KGdP2O7·2H2O (P21/c) by r²SCAN → mean vibrational wavenumber of the K sublattice 111 cm⁻¹, mean vibrational wavenumber of the Gd sublattice 137 cm⁻¹, mean vibrational wavenumber of the H sublattice 1685 cm⁻¹, mean vibrational wavenumber of the P sublattice 641 cm⁻¹, mean vibrational wavenumber of the O sublattice 472 cm⁻¹
Na2YbGeO4 (I-42m, no. 121) by r²SCAN → mean vibrational wavenumber of the Na sublattice 211 cm⁻¹, mean vibrational wavenumber of the Yb sublattice 108 cm⁻¹, mean vibrational wavenumber of the Ge sublattice 280 cm⁻¹, mean vibrational wavenumber of the O sublattice 415 cm⁻¹
Na5OsO6 (C2/m) by r²SCAN → mean vibrational frequency 318 cm⁻¹, Debye temp. (from avg. phonon frequency) 610 K, largest phonon band gap 25 cm⁻¹, zero-point energy 59.1 meV/atom, specific heat capacity at constant volume cV (T = 298 K) 0.601 J/g·K
CaAl2O4 (monocalcium aluminate) (P2_1/m, no. 11) by r²SCAN → mean vibrational wavenumber of the Ca sublattice 238 cm⁻¹, mean vibrational wavenumber of the Al sublattice 440 cm⁻¹, mean vibrational wavenumber of the O sublattice 498 cm⁻¹
Mn2PtSe6 (C2/m, no. 12) by r²SCAN+rVV10 → mean vibrational wavenumber of the Mn sublattice 217 cm⁻¹, mean vibrational wavenumber of the Pt sublattice 142 cm⁻¹, mean vibrational wavenumber of the Se sublattice 154 cm⁻¹
K2Zn(NH2)4 (P-1) by r²SCAN → mean vibrational wavenumber of the K sublattice 120 cm⁻¹, mean vibrational wavenumber of the Zn sublattice 155 cm⁻¹, mean vibrational wavenumber of the N sublattice 438 cm⁻¹, mean vibrational wavenumber of the H sublattice 1590 cm⁻¹
Hg2CdTe2S (Cmc2_1, no. 36) by r²SCAN+rVV10 → mean vibrational frequency 111 cm⁻¹, Debye temp. (from avg. phonon frequency) 213 K, largest phonon band gap 85 cm⁻¹, zero-point energy 20.6 meV/atom, specific heat capacity at constant volume cV (T = 298 K) 0.181 J/g·K
Cs2HAsO4·2H2O (P2_1/c, no. 14) by r²SCAN → mean vibrational wavenumber of the Cs sublattice 57 cm⁻¹, mean vibrational wavenumber of the H sublattice 1671 cm⁻¹, mean vibrational wavenumber of the As sublattice 309 cm⁻¹, mean vibrational wavenumber of the O sublattice 390 cm⁻¹
SrScO(AsO4) (C2/c, no. 15) by r²SCAN → mean vibrational wavenumber of the Sr sublattice 130 cm⁻¹, mean vibrational wavenumber of the Sc sublattice 274 cm⁻¹, mean vibrational wavenumber of the As sublattice 331 cm⁻¹, mean vibrational wavenumber of the O sublattice 440 cm⁻¹
Ba4Y2Cu6O13 (YBCO6.5) (Pmmm, no. 47) by r²SCAN → mean vibrational frequency 266 cm⁻¹, Debye temp. (from avg. phonon frequency) 511 K, largest phonon band gap 52 cm⁻¹, zero-point energy 49.5 meV/atom, specific heat capacity at constant volume cV (T = 298 K) 0.403 J/g·K
FeIn2Se4 (iron indium selenide) (I-42m, no. 121) by r²SCAN+rVV10 → mean vibrational wavenumber of the Fe sublattice 174 cm⁻¹, mean vibrational wavenumber of the In sublattice 124 cm⁻¹, mean vibrational wavenumber of the Se sublattice 144 cm⁻¹
RbNdSe2 (R-3m, no. 166) by r²SCAN+rVV10 → mean vibrational wavenumber of the Rb sublattice 81 cm⁻¹, mean vibrational wavenumber of the Nd sublattice 106 cm⁻¹, mean vibrational wavenumber of the Se sublattice 126 cm⁻¹
Sc3SnB (Pm-3m, no. 221) by r²SCAN → mean vibrational frequency 246 cm⁻¹, Debye temp. (from avg. phonon frequency) 471 K, largest phonon band gap 127 cm⁻¹, zero-point energy 45.7 meV/atom, specific heat capacity at constant volume cV (T = 298 K) 0.409 J/g·K
Mg3WN3 (Cmcm, no. 63) by r²SCAN → mean vibrational wavenumber of the Mg sublattice 308 cm⁻¹, mean vibrational wavenumber of the W sublattice 147 cm⁻¹, mean vibrational wavenumber of the N sublattice 518 cm⁻¹
Sr3In11 (Immm, no. 71) by r²SCAN → mean vibrational wavenumber of the Sr sublattice 87 cm⁻¹, mean vibrational wavenumber of the In sublattice 85 cm⁻¹
Ca2ZnHfS5 (Cmc2_1, no. 36) by r²SCAN → mean vibrational wavenumber of the Ca sublattice 157 cm⁻¹, mean vibrational wavenumber of the Zn sublattice 143 cm⁻¹, mean vibrational wavenumber of the Hf sublattice 106 cm⁻¹, mean vibrational wavenumber of the S sublattice 240 cm⁻¹
Ba2Zn2ClF7 (P2_1/m, no. 11) by r²SCAN → mean vibrational wavenumber of the Ba sublattice 96 cm⁻¹, mean vibrational wavenumber of the Zn sublattice 187 cm⁻¹, mean vibrational wavenumber of the Cl sublattice 158 cm⁻¹, mean vibrational wavenumber of the F sublattice 252 cm⁻¹
CrSbSe3 (chromium antimony triselenide) (P2_1/m, no. 11) by r²SCAN+rVV10 → mean vibrational wavenumber of the Cr sublattice 209 cm⁻¹, mean vibrational wavenumber of the Sb sublattice 116 cm⁻¹, mean vibrational wavenumber of the Se sublattice 138 cm⁻¹
C40 niobium disilicide by r²SCAN → mean vibrational wavenumber of the Nb sublattice 221 cm⁻¹, mean vibrational wavenumber of the Si sublattice 298 cm⁻¹
AgCrTiS4 (I2_12_12_1, no. 24) by r²SCAN → mean vibrational wavenumber of the Ag sublattice 95 cm⁻¹, mean vibrational wavenumber of the Cr sublattice 214 cm⁻¹, mean vibrational wavenumber of the Ti sublattice 176 cm⁻¹, mean vibrational wavenumber of the S sublattice 257 cm⁻¹
AuAlS2 (P63/mmc) by r²SCAN → mean vibrational wavenumber of the Au sublattice 74 cm⁻¹, mean vibrational wavenumber of the Al sublattice 293 cm⁻¹, mean vibrational wavenumber of the S sublattice 301 cm⁻¹
PdGeSeS2 (C2/m) by r²SCAN+rVV10 → mean vibrational wavenumber of the Pd sublattice 151 cm⁻¹, mean vibrational wavenumber of the Ge sublattice 203 cm⁻¹, mean vibrational wavenumber of the Se sublattice 170 cm⁻¹, mean vibrational wavenumber of the S sublattice 264 cm⁻¹
MnIn2AlS6 (C2/c) by r²SCAN → mean vibrational wavenumber of the Mn sublattice 183 cm⁻¹, mean vibrational wavenumber of the In sublattice 123 cm⁻¹, mean vibrational wavenumber of the Al sublattice 264 cm⁻¹, mean vibrational wavenumber of the S sublattice 242 cm⁻¹
Zn2FeAl3O8 (R-3m) by r²SCAN+U → mean vibrational wavenumber of the Zn sublattice 198 cm⁻¹, mean vibrational wavenumber of the Fe sublattice 272 cm⁻¹, mean vibrational wavenumber of the Al sublattice 418 cm⁻¹, mean vibrational wavenumber of the O sublattice 504 cm⁻¹